crystal	symmetry	case	functional	remark	result
ZnTiO₃(0001)/BaAgP(0001) heterojunction	-	-	r²SCAN+rVV10 with HSE06 band edges	-	valence band offset ΔEv (positive if lower in BaAgP) -4.30 eV; conduction band offset ΔEc (positive if lower in BaAgP) -0.272 eV
Fm-3m NbN(100) on R-3m SrCN2(01-12)	-	-	r²SCAN+rVV10	-	minimum atom–atom distance between film and substrate 2.29 Å; potential step due to the interface dipole 1.22 eV
Cu₅Au	#65	(010) surface	r²SCAN	-	E_surf 1.5 J/m2
Sr2Cr3As2O2	I4/mmm	-	r²SCAN	-	V/N 17 Å3/atom
film of Cu(111) on ScPt₃(111), coincidence cell 3	-	-	r²SCAN+rVV10	-	separation work 3.60 J/m2; minimum atom–atom distance between film and substrate 2.46 Å; ΔΦ (Cu relative to ScPt₃) 0.161 eV
HfGeO₄(112)/AlSb(110) heterojunction	-	-	r²SCAN+rVV10 with HSE06 band edges	-	valence band offset ΔEv (positive if lower in AlSb) -3.69 eV; conduction band offset ΔEc (positive if lower in AlSb) 0.996 eV
R-3m NaYS2(0001) on R-3m Ge4As2Te7(0001)	-	-	r²SCAN+rVV10	-	separation work 0.319 J/m2; minimum atom–atom distance between film and substrate 3.28 Å; potential step due to the interface dipole -0.916 eV
TiN(100) deposited on BiOCl(001)	-	-	r²SCAN+rVV10 with HSE06 band edges	this method failed a lab check: a barrier's change between two metals on one substrate	φBn -0.509 eV; φBp 3.87 eV
I-42d MgGeAs2(001) on F-43m InP(100)	-	-	r²SCAN+rVV10 with HSE06 band edges	-	valence band offset ΔEv (positive if lower in InP) 0.238 eV; conduction band offset ΔEc (positive if lower in InP) 0.369 eV
Li₂S(111)/HfS₂(0001) heterojunction	-	-	r²SCAN+rVV10 with HSE06 band edges	-	valence band offset ΔEv (positive if lower in HfS₂) 0.839 eV; conduction band offset ΔEc (positive if lower in HfS₂) 3.32 eV
CaMg₂Sb₂(101̄1)/Sb₂Te₂Se(0001) heterojunction	-	-	r²SCAN+rVV10 with HSE06 band edges	-	valence band offset ΔEv (positive if lower in Sb₂Te₂Se) 0.661 eV; conduction band offset ΔEc (positive if lower in Sb₂Te₂Se) 1.63 eV
film of Ti₂O(0001) on Cu(100), coincidence cell 2	-	-	r²SCAN+rVV10	-	separation work 4.19 J/m2; minimum atom–atom distance between film and substrate 2.52 Å; ΔΦ (Ti₂O relative to Cu) 0.105 eV
Fm-3m ScAs(100) on Pm-3m VIr3(100)	-	-	r²SCAN+rVV10	-	separation work 3.81 J/m2; minimum atom–atom distance between film and substrate 2.56 Å; ΔΦ (ScAs relative to VIr₃) -0.886 eV
film of Mg(0001) on SrSi₆N₈(010)	-	-	r²SCAN+rVV10	-	minimum atom–atom distance between film and substrate 2.06 Å; potential step due to the interface dipole -0.569 eV
GaP(110)/MgSiN₂(010) heterojunction	-	-	r²SCAN+rVV10 with HSE06 band edges	-	valence band offset ΔEv (positive if lower in MgSiN₂) 1.70 eV; conduction band offset ΔEc (positive if lower in MgSiN₂) -1.68 eV
GaS on Mo0.5W0.5Te2	-	-	r²SCAN+rVV10	-	Eb 14.5 meV/Å²; interlayer distance 3.72 Å; interface dipole barrier -0.0324 eV